Task: estimate the DFT (r2SCAN) result for Hf2W2Os3 (I4/mmm, no. 139).
Answer: density 18.74 g/cm³, energy above competing phases 196 meV/atom, cohesive energy 7.83 eV/atom and states at Fermi level 0.64 per eV per atom

Q: What does DFT (PBE) give for scheelite-type SrZnF4?
A: The density is 4.19 g/cm³, the energy above competing phases is -3 meV/atom and the cohesive energy is 4.34 eV/atom.